Calculated properties

Task: estimate the PBEsol+DMFT result for orthorhombic Cu2MnZrS4 (space group Fmm2).
Answer: largest lasting moment of a d shell in the paramagnet 4.650 μB and largest instantaneous moment of a d shell 4.690 μB